- (110)-oriented Y3Co2Zn surface (P4/mmm, #123), 4.7 Å film: r2SCAN meta-GGA density of states within about 0.2 eV of the Fermi energy 0.849 states/eV per atom, spin polarisation in the vicinity of the Fermi level -33.56 %, maximum site-projected spin moment 1.314 Bohr magnetons
- (11-20)-oriented BaMg2Ag4Zn surface (R-3m, #166), 11.5 Å film: HSE06 hybrid DFT calculated Eg 0.00 eV
- AgAlO2 (I-42d), (110) surface, 5.2 Å film: DFT-LDA CBM depth below vacuum 4.68 eV
- MgPb7Se8 (P-1, #2): RS-DDH+SOC calculated width of the largest electronic gap close to EF 0.303 eV, calculated HOMO-LUMO energy gap ΔEHL 0.303 eV
- LaZn2GaGe (P4/nmm, #129), neutral germanium antisite on the gallium site, 40-atom cell, from the pure elements: r2SCAN meta-GGA ΔEf 0.41 eV
- Sr2PdGa10 (I4/mmm, #139): HSE06 hybrid DFT (remark: doubtful: it includes the strain energy of another functional's geometry) formation enthalpy -0.48 eV/atom
- La3Pd2NiSn3 (P-62m): SevenNet-0 (machine-learned potential) C44 16.98 GPa, isotropic Poisson ratio (VRH) 0.409, longitudinal sound velocity vl (polycrystalline) 3.595 km s⁻¹, shear sound speed (polycrystalline) 1.407 km s⁻¹, Debye temperature derived from elastic moduli 165.5 K
- YNbNi2Sn2 (R3m), Ca substituting for Y, 1 in 4: r2SCAN meta-GGA cell length a 4.309 Å, c-axis length 21.93 Å, mean dopant–neighbour distance over the 10 closest atoms 3.012 Å, relative variation of the volume per atom 0.576 %